Simulation summary

diamond cubic Si in Fd-3m, Au on Si's site next to interstitial Li, charge 0, spin 1, about C3v symmetry, nucleus: Si with 3 Si at 2.33 Å and 1 Au at 2.36 Å, 2.36 Å from the atom with the most spin
functional: PBEsol on HSE06 geometries
remark: the ground state is unsure
net spin on the atom (in its Voronoi cell): 0.031 electrons

(Zn, Si)-codoped w-AlN with Zn on 16.7% and Si on 16.7% of cation sites, (0001) epitaxial film, -1% biaxial strain, alloy modeled by one Al32Zn8Si8N48 SQS, polarization reversal of 48 formula units along the lowest path found without constraints
functional: r²SCAN+rVV10
remark: not checked against measurements
switching barrier: 94.9 meV per formula unit

amorphous In-Ga oxide (In:Ga = 1:2), Ga atom (neighbours O at 1.86, 1.91, 2.10 and 2.22 Å; H at 1.55 Å; nearest metal Ga at 2.90 Å; 1.55 Å from the defect) at an O vacancy holding two H (charge +2; as one H on metal and a hydroxyl; the missing O was bonded to 2 In and 1 Ga; nearest metals Ga at 1.9 Å, In at 2.7 Å, Ga at 3.0 Å, Ga at 3.2 Å and In at 3.4 Å)
functional: HSE06 on r²SCAN geometries
remark: such values missed their lab check; a learned potential made the glass
quadrupole coupling C_Q of ⁷¹Ga: -38.4 MHz
field-gradient asymmetry η: 0.55

near-interface C interstitial in nitrided SiO2/4H-SiC on the polar faces, 5.4 Å into the 4H-SiC from interface 2, the C face, (000-1), of 4H-SiC against nitrided SiO2, bonded to 1 C + 2 Si at charge +2, bonded to 4 Si at charge -2, Fermi level at the VBM of 4H-SiC, against graphite
functional: HISS
remark: one site in one model; the defect moves or rebonds away from this site; its depth differs with its charge; not checked against measurements
formation energy (charge -2): 13.01 eV

fluorinated wurtzite ZnO(0001), with 5.6 bridging F per nm², Cl atom (bonded to 3 Zn of the surface) of reacted SiMe3Cl (split into C3H9FSi (with F from the slab, with no bond to the surface) and Cl (on Zn)), θ = 0.92 nm⁻²
functional: HSE06 ΔSCF on r²SCAN+rVV10 geometries
remark: its lab check passed, but had no case like this; the slab has an unscreened polarization field; the slab's own field lowers the top's lines by roughly 0.2 eV against the substrate's; other products may be lower
core-level Cl 2p3/2 binding energy (from the vacuum level of the adsorbate-free surface, calibrated to one measured line): 204.31 eV

a-Ga-Zn-O (cation ratio Ga:Zn = 1:1), Ga atom (bonded to 4 O; 3.29 Å from the defect) at an O vacancy with one H 2.2 Å away (charge -1; as H on metal; the missing O was bonded to 1 Ga and 3 Zn; the metals nearest to the vacant site are Ga at 1.5 Å, Zn at 1.7 Å, Zn at 1.8 Å, Zn at 2.0 Å and Ga at 3.3 Å)
functional: LAK on r²SCAN geometries
remark: such values missed their lab check; a learned potential made the glass; metals trap two of the electrons
quadrupole coupling C_Q of ⁷¹Ga: -25.0 MHz

Pr-substituted polar orthorhombic Hf0.5Zr0.5O2 with Pr on 6.25% of cation sites and 1.56% of the O sites vacant to compensate it, no applied stress, one quasirandom Hf15Zr15Pr2O63 supercell, single-domain homogeneous reversal, Pbcm-mediated, O crossing from one side of the cation planes to the other
functional: r²SCAN+rVV10
remark: this method missed its lab check; real films switch at far lower fields
intrinsic coercive field from the path's steepest slope (forward): 16.6 MV/cm
intrinsic coercive field from the path's steepest slope (backward): 15.7 MV/cm

amorphous In-Ga oxide (In:Ga = 1:1), metal with a share of the trapped electrons at interstitial H (charge -1; with two electrons trapped on metals)
functional: HSE06 on r²SCAN geometries
remark: such values missed their lab check; a learned potential made the glass; some sites may ionize in a larger cell; most sites include a lasting rearrangement of the glass; most sites are probably less stable than at charge +1
size of the quadrupole coupling C_Q of ⁷¹Ga (mean over 11 sites where that is Ga): 19.2 MHz
size of the quadrupole coupling C_Q of ⁷¹Ga (lowest of 11 sites where that is Ga): 9.0 MHz
size of the quadrupole coupling C_Q of ⁷¹Ga (highest of 11 sites where that is Ga): 30.9 MHz
scatter (1σ) of the size of the quadrupole coupling C_Q of ⁷¹Ga (over 11 sites where that is Ga): 6.7 MHz

hafnon (HfO4Si), complex of Al substituting for Si and an O monovacancy, minimum-energy configuration at every charge state
functional: HSE06
remark: not checked against measurements
relaxation volume (charge +1, Fermi level at the valence band top): 3.3 Å³
relaxation volume (charge +1, Fermi level at the conduction band bottom): 7.3 Å³
slope of the formation energy with tensile biaxial strain in the (001) plane (charge +1, Fermi level at the valence band top): -48 meV/%
slope of the formation energy with tensile strain under uniaxial stress along [100] (charge +1, Fermi level at the valence band top, minimum over orientations): -95 meV/%
slope of the formation energy with tensile strain under uniaxial stress along [100] (charge +1, Fermi level at the valence band top, maximum over orientations): 49 meV/%

hydroxylated (0001) surface of α-Al2O3 at a bridging OH coverage of 15.3 nm⁻², band of the O-H stretch of hydrogen-bonded OH bonded to three Al (one mode per cell) at the reacting site after the step O-SiMe3* + Al2Me6 → O-Al2Me5* + SiMe4 (earlier: SiMe3(NMe2) binds at O-H and loses NMe2 as HNMe2), cell area 1.4 nm²
functional: PBEsol
remark: not checked against measurements; the product may have lower forms
infrared intensity (per cell, field normal to the surface): 3.4 km/mol

pre-reaction complex of the gas-phase protolysis Ti(CH3O)Cl3 + CH3OH → Ti(CH3O)2Cl2 + HCl, spin singlet
functional: PW6B95-D3(BJ)//ωB97X-D3(BJ)
remark: not checked against measurements
enthalpy at 298 K relative to the separated reactants: -49.4 kJ/mol

interstitial O in amorphous InGaZnO4 of low density (5.53 g/cm³), at a site where it rests at charge 0 as a peroxide ion, with O bonded to Ga at 1.87 Å, Zn at 1.95 Å, and O bonded to Zn at 1.96 Å, Zn at 2.19 Å, Fermi level at the conduction band minimum, against ½O2
functional: HISS
remark: a learned potential made the glass; not checked against measurements, and a related check on crystals missed; one site in one model
formation energy (charge -2): -2.85 eV

monoclinic (P21/c) ZrO2 with N on 1.56% of the anion sites and H on 1.56% of the anion sites, stress-free, Zr32O62NH cell
functional: PBEsol
remark: not checked against measurements
shortest edge of the pseudocubic cell: 5.134 Å
middle edge of the pseudocubic cell: 5.204 Å
longest edge of the pseudocubic cell: 5.301 Å

process HF + Si(OH)3(SiH2SiH3) → SiF(OH)3 + Si2H6 in the aqueous phase, in pure water, 1 M undissociated molecules, continuum solvation only
functional: r²SCAN-D4/SMD//B3LYP-D4
remark: checked against only a few measurements; the continuum hydrates HF too weakly
Gibbs energy of reaction at 25 °C: -157.8 kJ/mol

In2O3:Mo (Ia-3, [Mo] = 9.5×10²⁰ cm⁻³, 3.12% of In sites), charge-neutral periodic doping, site bonded to 6 oxygen atoms, cell fixed to the undoped r2SCAN lattice, dopant site symmetry -3, no spin-orbit interaction
functional: LAK on r²SCAN geometries
remark: not checked against measurements; another form is close in energy, and other methods may prefer it; dopant states pin the Fermi level, so the carrier count is an estimate
share of the conduction band edge on Mo: 8.9 %
spin splitting of the conduction band edge (minority minus majority): 0.069 eV

a-In-Zn-O (cation ratio In:Zn = 1:5), Zn atom (neighbours O at 1.87 and 1.98 Å; H at 1.75 Å; nearest metal Zn at 2.47 Å; 1.65 Å from the defect) at an O vacancy holding one H (charge 0; as H on metal; the missing O was bonded to 1 In and 3 Zn; nearest metals Zn at 1.7 Å, Zn at 2.0 Å, Zn at 2.2 Å, In at 2.7 Å and Zn at 3.2 Å)
functional: LAK on r²SCAN geometries
remark: a learned potential made the glass
net s spin on the atom (in its PAW sphere): 0.030 electrons
net p spin on the atom (in its PAW sphere): 0.060 electrons
net d spin on the atom (in its PAW sphere): 0.015 electrons

Bi_2 cluster on H-terminated 4H-SiC(0001) (one H per top-layer Si atom), unreacted on the surface
functional: r²SCAN+rVV10
remark: this method missed its lab check
energy of the heaped or upright form less the flat-lying form: 0.06 eV

Hf0.5Zr0.5O2 in the monoclinic P21/c phase, Al substituting on 6.25% of cation sites and H on 3.12% of anion sites, σ = 0, single SQS configuration, Hf15Zr15Al2O62H2
functional: r²SCAN+rVV10
mean Born effective charge of Al: 3.38 e
mean Born effective charge of Hf: 5.12 e
mean Born effective charge of Zr: 5.20 e
mean Born effective charge of O: -2.58 e
mean Born effective charge of H: -0.87 e

tetragonal O3SrTi in No. 140, Hg substituting for Ti, total spin moment of 0 μB in the +2 charge state and 1 μB in the +1 charge state
functional: HSE06 + one-dimensional multiphonon theory
remark: one charge is never the lowest (negative U); depends on the cell's size; may include a distortion of the host itself; other routes probably dominate; such values missed their lab check badly, and real capture can be far faster
direct multiphonon capture cross-section at 150 K (hole capture at charge +1): 1.4e-17 cm²
direct multiphonon capture cross-section at 450 K (hole capture at charge +1): 8.2e-18 cm²
direct multiphonon capture coefficient at 300 K (hole capture at charge +1): 6.8e-11 cm³/s
activation energy of the capture cross-section near 300 K (hole capture at charge +1): -0.01 eV

amorphous multicomponent oxide with In, Ga and Zn cations in a mole ratio of 2:1:3, Zn atom (bonded to 4 O; 3.98 Å from the defect) at an O vacancy holding one H (charge +1; as H on metal; the missing O was bonded to 2 In and 2 Zn; nearest metals Zn at 1.8 Å, In at 2.0 Å, In at 2.5 Å, Zn at 2.7 Å and In at 3.5 Å)
functional: LAK on r²SCAN geometries
remark: such values missed their lab check; a learned potential made the glass
quadrupole coupling C_Q of ⁶⁷Zn: 26.2 MHz

zinc-blende GaAs in F-43m, Hf on Ga's site, charge 0, spin 1/2, about D2 symmetry, nucleus: Ga with 4 As at 2.44 to 2.46 Å, 4.06 Å from the atom with the most spin, mean of 4 alike
functional: r²SCAN on HSE06 geometries
remark: another electronic state than HSE06's; the isotropic part lacks core polarization; in a test radical the isotropic part was over 25% off the all-electron value
isotropic ⁶⁹Ga hyperfine coupling a: 96.6 MHz
axial ⁶⁹Ga hyperfine coupling b (A∥ = a + 2b): 1.60 MHz

IrO2 in No. 136, vacancy-assisted Ga migration, occupying the Ir lattice site, associated with a missing Ir atom
functional: r2SCAN
remark: not checked against measurements; activation energies built on it missed their lab check
migration barrier (in all three dimensions): 4.82 eV
top of the highest hop in which the guest moves (above the lowest guest-vacancy pair): 3.17 eV

amorphous SiO2 with 4.1 OH/nm², band of the bend of OH bonded to Si (the highest in wavenumber of 3 such; one mode per cell) at the reacting site before the step O-H* + SiMe3(NC4H8) → O-SiMe2(NC4H8)* + CH4, cell area 1.5 nm²
functional: PBEsol
remark: such values missed their lab check in r2SCAN+rVV10; one small patch, and a learned potential made the glass
harmonic wavenumber: 1121 cm-1

the aqueous cleavage of the Si-Si bond of Si(SiH3)2(OH)-SiH3 (a cluster model of silicon) by OH⁻, no further explicit waters, etchant at 1 mol/L, associative path
functional: DLPNO-CCSD(T)/CBS//B3LYP-D4 plus ωB97M-V/SMD solvation
remark: this method missed its lab check; with so few waters the separated reactants lie too high, so the etchant seems too reactive
Gibbs energy of the product complex relative to the separated reactants (25 °C): -121.7 kJ/mol